Calculated properties

PBEsol gives 10H-zinc sulfide a conduction-band effective mass of 0.17 m0. When ZnS (hexagonal (C6v)) is measured, the electron mass is 0.28 m_e (single crystal).
MACE-MPA-0 (machine-learned potential) predicts that GeSi$_2$ in P3m1 has a cell volume per atom of 21 Å^3/atom.
GFN1-xTB (tight binding) predicts that ordered Zr$_{0.25}$Ti$_{0.75}$O$_2$ in P1 (-1% biaxial strain in the (001) plane) (remark: doubtful: it relaxed to a cell whose proportions differ from the given one's by over 8%) has a conduction-band effective mass of 1.69 m0.
LDA predicts that ordered In$_{0.25}$Ga$_{0.25}$Al$_{0.5}$Sb in Pmm2 has a softest optical mode frequency at q = 0 (negative if unstable) of 43.75 1/cm.
MACE-MPA-0 (machine-learned potential) gives Ni$_7$AuIn$_4$ in P$\bar{6}$m2 (at 16 GPa) a cell volume per atom of 14 Å^3/atom.
rigid-ion Morse (force field) gives Mg4MnO5 in I4/mmm (+2% biaxial strain in the (001) plane) a cell volume per atom of 10 Å^3/atom.
r2SCAN predicts that SnO2 in P42/nmc has a theoretical E$_g$^dir of 1.411 eV. Experiment gives SnO2 (P42/mnm) a band gap of 3.7 eV (n-type).
r2SCAN gives La5Bi3 in P63/mcm a formation enthalpy of -1.0 eV atom⁻¹.